Calculated properties

| Crystal | Space group | Case | Method | Remark | Formation enthalpy [eV per atom] |
|---|---|---|---|---|---|
| monoclinic Al2Si2SbP | Pc, monoclinic | 2:2 superlattice | HSE | - | -0.2 |
| hexagonal ScAlSb2 | P63mc, hexagonal | - | SCAN | doubtful: it includes the strain energy of another functional's geometry | -0.4 |